Simulation summary

formula & system & functional & remark & result \\
\hline
monoclinic (P21/c) Hf0.5Zr0.5O2 with Ga on 6.25% of the cation sites and compensating vacancies on 1.56% of the O sites & clamped to the polar phase's (001) plane at -2% biaxial strain, in its own lowest orientation, one quasi-random Hf15Zr15Ga2O63 cell & r2SCAN+rVV10 & - & mean Born effective charge of Ga 3.50 e; mean Born effective charge of Hf 5.15 e; mean Born effective charge of Zr 5.24 e; mean Born effective charge of O -2.58 e \\
hexagonal La2O3 & Cr at the La position, in its lowest form at each charge & HSE06 & the supercell may bias an open shell's anisotropy; not checked against measurements & transition level above the valence band top at a hydrostatic volume change of -1.5% (+1/0) 2.827 eV; transition level above the valence band top at a hydrostatic volume change of +1.5% (+1/0) 2.890 eV; transition level above the valence band top at -2% biaxial strain in the (001) plane (+1/0) 2.890 eV; transition level above the valence band top at -1% strain under uniaxial stress along [100] in the most favourable orientation (+1/0) 2.798 eV; transition level above the valence band top at +1% strain under uniaxial stress along [100] in the most favourable orientation (+1/0) 2.811 eV \\
the gas-phase reaction WCl3(OiPr)3 → WCl2(OiPr)3 + Cl & - & PBE0-D3(BJ) & - & W-Cl distance to the leaving ligand in the reactant 2.390 Å; total Wiberg-Mayer bond order to the leaving ligand 0.66; relaxed force constant of the bond that breaks 145 N/m; Bader charge on the leaving ligand in the reactant -0.59 e; electronic dissociation energy to unrelaxed fragments 397 kJ/mol \\
Si(100)-(2×1), with one H on each dimer atom & reaction AcOH → C2H4O2* (in which the surface's Si-Si bond parts; AcOH = acetic acid), 1.18 nm² cell & rev-vdW-DF2//r2SCAN+rVV10 & r2SCAN+rVV10 missed its lab check on barriers & activation barrier (from the adsorbed state) 1.50 eV; transition-state energy (relative to the separated reactants) 1.18 eV \\